six-coordinate site of α-AlF3(01-12), reaction Al* + 3 F* + 3 CF3COOH(g) → Al vacancy + Al(CF3COO)3(g) + 3 HF(g) at a top Al atom (originally bonded to 6 F), 1.92 nm² surface cell; RPBE//r2SCAN+rVV10 (remark: r2SCAN+rVV10 missed its lab check on which materials etch); overall reaction energy per atom removed 3.79 eV
FeF3(01-12) (5-fold-coordinated site), reaction Fe* + 3 F* + 2 SiCl4(g) → Fe vacancy + FeFCl2(g) + 2 SiFCl3(g) at a top Fe atom (originally bonded to 5 F), 1.33 nm² surface cell; r2SCAN+rVV10 (remark: this method missed its lab check on which materials etch); overall reaction energy per atom removed 3.17 eV